{"formula": "inverse spinel MgFe2O4", "sg": "Imma", "xc": "PBE+D3", "remark": "D3 may have made this false; the same as without the splitting, since it is a metal in PBE+D3", "maximum phonon frequency at Γ with the non-analytical term correction [cm⁻¹]": 623}
{"formula": "tetragonal WOCl4", "sg": "I4", "xc": "LDA", "maximum phonon frequency at Γ with the non-analytical term correction [cm⁻¹]": 882}
{"formula": "alpha-Li2IrO3", "sg": "C2/m", "xc": "optB88-vdW", "remark": "the same as without the splitting, since it is a metal in optB88-vdW", "maximum phonon frequency at Γ with the non-analytical term correction [cm⁻¹]": 586}
{"formula": "fluorite EuF2", "xc": "AM05", "remark": "the same as without the splitting, since it is a metal in AM05", "maximum phonon frequency at Γ with the non-analytical term correction [cm⁻¹]": 272, "experiment": "zone-centre LO phonon 347 cm⁻¹ (fluorite, 298 K)"}
{"formula": "calomel (HgCl)", "xc": "RPBE", "remark": "it relaxed far from the starting structure", "maximum phonon frequency at Γ with the non-analytical term correction [cm⁻¹]": 303}
{"formula": "CoTiO3", "sg": "R-3", "xc": "PBE0", "maximum phonon frequency at Γ with the non-analytical term correction [cm⁻¹]": 779}
{"formula": "trigonal Cs2HfF6", "sg": "P-3m1", "xc": "r2SCAN+rVV10", "maximum phonon frequency at Γ with the non-analytical term correction [cm⁻¹]": 586}
{"formula": "inverse spinel NiFe2O4", "sg": "Imma", "xc": "HSE06+D3", "remark": "D3 may have made this false", "maximum phonon frequency at Γ with the non-analytical term correction [cm⁻¹]": 732}
{"formula": "rock-salt KBr", "sg": "Fm-3m", "xc": "r2SCAN+D3", "maximum phonon frequency at Γ with the non-analytical term correction [cm⁻¹]": 168, "LO(Γ) frequency [cm⁻¹]": 168, "experiment": "zone-centre LO phonon 163 cm⁻¹ (rock-salt, neutron scattering)"}
{"formula": "LiH", "sg": "Fm-3m", "xc": "r2SCAN+rVV10", "maximum phonon frequency at Γ with the non-analytical term correction [cm⁻¹]": 1129, "LO(Γ) frequency [cm⁻¹]": 1129, "experiment": "zone-centre LO phonon 1120 cm⁻¹ (NaCl type, infrared reflectivity oscillator fit)"}
{"formula": "hexagonal Be", "sg": "P63/mmc", "xc": "r2SCAN-L", "remark": "the same as without the splitting, since it has no polar mode", "maximum phonon frequency at Γ with the non-analytical term correction [cm⁻¹]": 709}
{"formula": "NaCl-type RbI", "xc": "HSE06", "maximum phonon frequency at Γ with the non-analytical term correction [cm⁻¹]": 97.0, "LO(Γ) frequency [cm⁻¹]": 97.0, "experiment": "zone-centre LO phonon 105 cm⁻¹ (NaCl structure, 80 K, inelastic neutron scattering)"}
{"formula": "perovskite KCoF3", "sg": "Pm-3m", "xc": "AM05", "remark": "the same as without the splitting, since it is a metal in AM05", "maximum phonon frequency at Γ with the non-analytical term correction [cm⁻¹]": 409}
{"formula": "orthorhombic WTe2", "xc": "BEEF-vdW", "remark": "the same as without the splitting, since it is a metal in BEEF-vdW", "maximum phonon frequency at Γ with the non-analytical term correction [cm⁻¹]": 230}
{"formula": "greenockite (CdS)", "xc": "PBE0", "maximum phonon frequency at Γ with the non-analytical term correction [cm⁻¹]": 299, "experiment": "zone-centre LO phonon 305 cm⁻¹ (wurtzite, A1, approximate)"}
{"formula": "zinc-blende CuCl", "sg": "F-43m", "xc": "r2SCAN0", "maximum phonon frequency at Γ with the non-analytical term correction [cm⁻¹]": 206, "LO(Γ) frequency [cm⁻¹]": 206, "experiment": "zone-centre LO phonon 220 cm⁻¹"}